MgTa2O6 in P42/mnm, +1.5% uniaxial strain along [110] by HSE06 => conduction-band effective mass 1.58 m_e
Cs2CuBrCl6 in I4/mmm by PBEsol => conduction-band effective mass 0.25 m_e
ScHI2 in R3m by rVV10 => conduction-band effective mass 1.05 m_e
Pb4Zn2S3Te3 in P3m1, at 3 GPa by HSE06 => conduction-band effective mass 0.75 m_e
Hg6TeS3Se2, nanosheet, ε_biax = +0.8% in plane by SCAN => conduction-band effective mass 0.22 m_e
C4OS5 in Pc, at 4 GPa by HSE12s => conduction-band effective mass 1.30 m_e
Zr4O4TeS3 in I4mm by rev-vdW-DF2 (remark: doubtful) => conduction-band effective mass 0.42 m_e
beta-trilithium tantalate, -3% [100] uniaxial strain, lateral dimensions fixed by PBEsol => conduction-band effective mass 1.53 m_e
Li2MgCdF6 in P4/mmm by r²SCAN+D3(BJ) => conduction-band effective mass 0.60 m_e
Mg2HgZnTe4 in Pm by GLLB-SC => conduction-band effective mass 0.09 m_e
Ca2ScBiO6 in Fm-3m by PBEsol (remark: doubtful) => conduction-band effective mass 0.51 m_e
Na2InGaSe4 in Amm2 by HSE06 => conduction-band effective mass 0.20 m_e
Tl2SnF2Cl4 in C2/m, +2% isotropic strain within the (001) plane by rev-vdW-DF2 => conduction-band effective mass 0.86 m_e
Sn3Si3N8 in C2, [001] axis strained uniaxially by +0.5% by HSE06 => conduction-band effective mass 0.29 m_e
Sn3GeO8 in Pmmm, +1% isotropic strain within the (010) plane by mBJ => conduction-band effective mass 0.25 m_e
C28H24N2O4S4 in P-1, at 1.5 GPa by optB88-vdW => conduction-band effective mass 1.81 m_e